Computed values

| Crystal | Symmetry | Functional | Bulk modulus [GPa] |
|---|---|---|---|
| iron oxide Fe32O35 | P1, No. 1 | r2SCAN+U | 159 |